Computed values

compound  space group  case  theory  remark  result
ZrIrSn  P6̄2c  gallium incorporated on the tin sublattice (Ga(Sn)), 1 out of 12  r2SCAN-L  -  density of states within about 0.4 eV of the Fermi level 0.372 states/eV per atom
PtAg₅  P6̄2m  -  EAM (force field)  -  elastic constant C44 28.68 GPa; Poisson's ratio (Hill average) 0.356; longitudinal speed of sound in a polycrystal 3.726 km/s; transverse speed of sound in a polycrystal 1.761 km/s; elastic Debye temperature 232.5 K
CaSnP₂O₈  C2/m  -  HSE06  -  lattice constant a 8.069 Å; lattice constant b 5.271 Å; lattice constant c 7.220 Å
Co₃In₂O₈  C2/m  -  HSE12  -  volume 10.2 Å³ per atom
Y₂C electride(112̄0) surface  R3̄m  10.7-Å-thick slab  WC  doubtful: it includes the strain energy of another functional's geometry  surface energy 1.35 J/m²
Ni₂PtF₈(110) surface  C2/m  10.8-Å-thick slab  r2SCAN  not the ground state  magnetic moment 0.36 μB per atom
Ag5Cu4  I4/mmm  (101) surface, 11.3 Å film  PBEsol  -  work function 4.38 eV
RbLaS2  R-3m  (11-20) surface, 4.3 Å film  WC  -  surface energy 0.59 J/m²
In₃VO₄  Imm2  -  r2SCAN  -  lattice constant a 5.763 Å; lattice constant b 7.684 Å; lattice constant c 6.698 Å; density 5.144 g/cm³; mean distance to the nearest neighbour 1.976 Å; mean distance from V to its 4 nearest neighbours 1.730 Å
Sc3Co2Zn  P4/mmm  -  vdW-DF  -  theoretical band gap 0.00 eV
TaW2Mo  Immm  neutral Ta vacancy, 36-atom cell  HSE06  -  density of states within about 0.4 eV of the Fermi level 0.432 states/eV per atom
Ta₂TiSi₂C₅  P3m1  germanium incorporated on the carbon sublattice (Ge(C)) (next to 4 Si), 1 out of 15  r2SCAN+SOC  -  substitution energy 1.39 eV
PtCoO₂  R3̄m  gold incorporated on the platinum sublattice (Au(Pt)), 1 out of 7  r2SCAN-L  doubtful: it includes the strain energy of another functional's geometry  substitution energy 0.90 eV
Hf₃Si  Pm3̄n  -  WC  -  density of states within about 0.4 eV of the Fermi level 1.083 states/eV per atom
RbIn4I5  I4/m  -  PBEsol  -  formation energy -0.76 eV per atom
Y2NiGe6  Pm  La substituting for Y (10-fold site), 1 in 8  r2SCAN  -  density of states within about 0.4 eV of the Fermi level 0.263 states/eV per atom